crystal; symmetry; method; C44 [GPa]
ScTaO4; I41md; MACE-MPA-0 (machine-learned potential); 89.74